Computed values

orthorhombic YRhAg (100) surface (space group Cmcm, #63)
functional: r2SCAN
E_surf: 1.3 J m⁻²

monoclinic Eu2Zn2P3 (001) surface (space group C2/m, #12)
functional: r²SCAN+rVV10
E_surf: 0.9 J m⁻²

Er3GaS6 (space group Pnnm), (010) surface
functional: r2SCAN
remark: may be polar
E_surf: 1.1 J m⁻²

La2BiO2 (space group I4/mmm), (102) surface
functional: r2SCAN
E_surf: 0.7 J m⁻²

orthorhombic BaAu (102) surface (space group Pnma, #62)
functional: r2SCAN
E_surf: 0.5 J m⁻²

CaFeO2 (space group P-421m), (102) surface
functional: r²SCAN+U+rVV10
E_surf: 1.2 J m⁻²

LaMoO4 (space group P21/c), (021) surface
functional: r2SCAN
remark: may be polar
E_surf: 0.8 J m⁻²

monoclinic ZrTiTe4 (001) surface (space group P2/m, #10)
functional: vdW-DF3-opt2
E_surf: 0.2 J m⁻²